Within HSE06 on r2SCAN geometries, a Zn atom (bonded to 3 O and 1 H; to 4 O without the defect; 1.67 Å from the defect) at interstitial H (charge -1; as H on metal; nearest metals Zn at 1.6 Å, Zn at 1.7 Å, Ga at 2.8 Å, Ga at 3.3 Å and Zn at 3.4 Å) in amorphous oxide of Ga and Zn in the atomic ratio 1:1 (remark: such values missed their lab check; a learned potential made the glass; usually not the lowest form at this charge; includes a lasting rearrangement of the glass; the sign means little, as η is near 1) is found to have a ⁶⁷Zn C_Q of 21.1 MHz.
The reaction Si-O + HBr → Si-Br + H-O of one molecule with one Si-O bond in amorphous SiO2 with one OH group to six Si (modelled as Si36O75H6) (mean over 3 typical bonds) was studied in r2SCAN+rVV10 (remark: this method missed its lab check on reaction energies; the glass is a bond-switching model; at some sites the attacked bond doesn't fully break), where its E(product) − E(empty glass) − E(free molecule) equals 1.19 eV.
yttrium-doped tetragonal HfO2 (space group P42/nmc) with Y on 6.25% of its cation sites and compensating vacancies on 1.56% of its O sites (in-plane cell vectors of the polar phase's (111) plane scaled by -3% biaxial strain, own orientation of lowest energy, one special quasi-random Hf30Y2O63 cell) was studied in HSE06 on r2SCAN+rVV10 geometries (remark: the same calculation in r2SCAN+rVV10 missed its lab check; the tetragonal cell is distorted, and is tetragonal only on average), where its total energy relative to the ferroelectric orthorhombic (Pca2_1) film equals -49.1 meV per formula unit.
Within CCSD(T)//ωB97X-D3(BJ), the gas-phase ion-pair formation e⁻ + SiPhCl2 → SiCl2⁻ + Ph⁺ + e⁻ (remark: not checked against measurements) is found to have a thermodynamic threshold (T = 0 K) of 9.55 eV.
the product complex of the gas-phase protolysis Sc(N(CH3)2)3 + HBr → Sc(N(CH3)2)2Br + HN(CH3)2 (singlet) was studied in PBE0-D3(BJ)//ωB97X-D3(BJ) (remark: not checked against measurements), where its enthalpy change from the free reactants at 298 K equals -267.4 kJ/mol.
Within r2SCAN+rVV10, an isolated slab of 6 cation layers cleaved from bulk rutile TiO2 (P42/mnm) along the (110) plane (2×1 cell with bare faces: 1 Y substituted for Ti, 1 H_i, 38 Å² cell, dopants in the central layers) (remark: not checked against measurements) is found to have a mean effective coordination number (ECoN) of Y of 5.9, an average nearest-neighbor bond length of Y of 2.177 Å, a mean QTAIM charge of Y of 2.23 e, a minimum separation d_min between yttrium and hydrogen atoms of 3.98 Å and a mean bond-vector change far from the dopant atoms of 0.02 Å.
Within optB88-vdW//rev-vdW-DF2, adsorbed CH3CHOH on Mo(110) with preadsorbed (CH3)3CN at 2.9 per nm² (simulation cell of 1.75 nm² in the surface plane) (remark: the same calculation in rev-vdW-DF2 missed its lab check on clean surfaces) is found to have a formation energy relative to CH4(g), H2O(g) and H2(g) of 1.30 eV.
An In atom (bonded to 4 O at 2.05 to 2.14 Å and 1 Cl at 2.55 Å; bonded to the added Cl; 1.4 Å into the amorphous InGaZnO4 from the interface) at an O vacancy with added Cl (charge +1; 0.4 Å into the amorphous SiO2 from the interface) in a stack of a-SiO2/a-InGaZnO4 stack (model 2) was studied in PBEsol ΔSCF on HSE06 geometries (remark: atoms' shifts narrowly missed their lab check; one small model of the interface; includes a wider rearrangement of the stack), where its In 3d BE shift vs. the same atom without the defect equals 0.54 eV, its initial-state contribution to the In 3d core-level shift relative to the same atom without the defect equals 0.66 eV and its final-state component of the In 3d CLS vs. the same atom in the defect-free cell equals -0.12 eV.